{"compound": "reactant complex of the gas-phase reaction Ru(C2H5)Cp(CO)2 + SiCl(OSiH3)3 → Ru(C2H5)Cl(CO)2 + Si(OSiH3)3(cyclo[CHCHCHCHCH])", "system": "singlet; second reactant: a molecular model of a chloride; surface modeled: silica", "method": "ωB97X-D3(BJ)", "distance between the Ru and C atoms whose bond is broken in the reaction [Å]": 2.25, "MBO of the Ru–C bond that breaks in the reaction": 1.84, "distance between the Si and Cl atoms whose bond is broken in the reaction [Å]": 2.04, "MBO of the Si–Cl bond that breaks in the reaction": 1.17, "Ru–Cl separation for the bond created by the reaction [Å]": 4.48, "Ru-Cl MBO (bond formed on reaction)": 0.00}
{"compound": "gas-phase ligand exchange Ru(CH2CHCH2)2(cod) + BH3 → RuH(CH2CHCH2)(cod) + BH2CH2CHCH2", "system": "cod: 1,5-cyclooctadiene", "method": "ωB97X-D3(BJ)", "length of the first reactant's ruthenium–carbon bond undergoing reaction [Å]": 2.17, "Mayer bond order of the reacting Ru-C bond in the first reactant": 1.85, "Hirshfeld atomic charge on ruthenium in reactant 1 [e]": 0.40, "B–H bond length (reacting bond, second reactant) [Å]": 1.20, "B–H Mayer bond order in the second reactant (reacting bond)": 0.98, "Hirshfeld atomic charge q(B) in the second reactant [e]": 0.18}
{"compound": "transition state of the gas-phase protolysis Ru(dmpd)2 + CH3OH → Ru(CH3O)(dmpd) + Hdmpd", "system": "singlet path; Hdmpd: 2,4-dimethyl-1,3-pentadiene, dmpd: 2,4-dimethylpentadienyl", "method": "ωB97X-D3(BJ)", "breaking Ru–C bond length [Å]": 2.13, "Mayer bond order of the scissile ruthenium–carbon bond": 1.88, "breaking H–O bond length [Å]": 1.27, "Mayer bond order of the scissile hydrogen–oxygen bond": 0.37, "bond-forming Ru···O distance [Å]": 2.08, "Mayer bond order (MBO) of the Ru–O bond being formed": 0.44}
{"compound": "the gas-phase ligand exchange Ru(CH3)Cp(CO)2 + Al(CH3)3 → Ru(CH3)2(CO)2 + Al(CH3)2Cp", "method": "ωB97X-D3(BJ)", "length of the first reactant's ruthenium–carbon bond undergoing reaction [Å]": 2.25, "Mayer bond order of the reacting Ru-C bond in the first reactant": 1.84, "Hirshfeld atomic charge on ruthenium in reactant 1 [e]": 0.33, "Al–C bond length (reacting bond, second reactant) [Å]": 1.96, "Al–C Mayer bond order in the second reactant (reacting bond)": 1.05, "Hirshfeld atomic charge q(Al) in the second reactant [e]": 0.59}